Simulation summary

Compound  System  Functional  Remark  Average Cl–Ge ICOHP of added Cl bonded to 1 Ge [eV]  Mean ICOBI per Cl–Ge bond, added Cl with 1 Ge neighbors
Ge(110):H with one H on every top-layer Ge atom, after uptake of 1.5 HCl per nm²  1.36 nm² supercell  r²SCAN+rVV10  a rebuilt layer, which a real surface needn't reach; from a provisional projection  -5.72  0.82